Calculated properties

| Compound | System | Functional | Remark | Result |
|---|---|---|---|---|
| gaseous SbHBr⁺ | singlet, cation of: bromohydridoantimony | ωB97X-D3(BJ) | - | ZPE 0.189 eV |
| silyl-transfer reaction SnCl2 + Si2H6 → Sn(SiH3)Cl + SiH3Cl in the gas phase | - | ωB97X-D3(BJ) | - | ΔS‡(298 K, 1 bar) relative to separated reactants on the singlet surface -166.3 J/(mol K); zero-point energy correction to the activation enthalpy from separated reactants (singlet pathway) 6.9 kJ mol⁻¹ |
| gas-phase reaction AlCl2(OH) → AlCl2 + OH | - | ωB97M-V//PBE0-D3(BJ) | not checked against measurements | bond dissociation enthalpy, ΔH_298 532.4 kJ mol⁻¹; reaction Gibbs free energy at 298 K and 1 bar 488 kJ mol⁻¹; reaction Gibbs free energy at 500 K and 1 bar 457 kJ mol⁻¹; reaction Gibbs free energy at 700 K and 1 bar 428 kJ mol⁻¹ |
| clean Ir(111) surface | O atom (in CO; bonded to C) of the adsorbed product of the step CoCp(CO)2 → Co(C5H5)(CO)* + CO*, areal coverage of 0.98 per square nanometer | PBEsol ΔSCF on r²SCAN+rVV10 geometries | its lab check passed, but had no case like this; the product may have lower forms | O 1s binding energy (referenced to the Fermi level, calibrated to one measured line) 530.28 eV |
| gaseous SiEtF3 | name: ethyltrifluorosilane | ωB97X-D3(BJ) | - | distance between the central Si atom and a coordinating C atom 1.836 Å; distance between the central Si atom and a coordinating F atom 1.586 Å; C–Si–F interatomic angle 112 °; ∠F–Si–F 107 ° |
| β-silicon nitride | substitutional Sn on the Si site (SnSi), charge state -2, off-site Sn (interstitial–vacancy-like), free-carrier scattering neglected, defect concentration 1×10²⁰ cm⁻³, directionally averaged | HSE06 (partly with r²SCAN force constants) + T-matrix and Boltzmann transport | the same calculation in r2SCAN missed its lab check on dopants that give free carriers; the defect's scattering is probably a little low; this method makes the pure crystal's conductivity far too high | lattice thermal conductivity κL at 300 K including only the force-constant perturbation of the defect 91.1 W/m·K |
| the reaction AlH2(acac)* → AlH2* + acac* on Al/Rh-terminated RhAl(110) | acac: acetylacetonate | rev-vdW-DF2 | the barrier may be too low, as DFT didn't follow the whole path | transition-state Al–O bond length for the bond being broken 2.98 Å; rigid-slab imaginary frequency at the first-order saddle point, given as a positive number 107 1/cm; net Bader charge on the adsorbate in the activated complex -0.75 e; ZPE(TS) − ZPE(reactant state) -0.10 eV |
| the gas-phase dissociative electron attachment e⁻ + AlCl(OH)2 → AlCl(OH)⁻ + OH | - | B2GP-PLYP-D3(BJ)//ωB97X-D3(BJ) | not checked against measurements | 0 K thermochemical threshold energy 3.58 eV |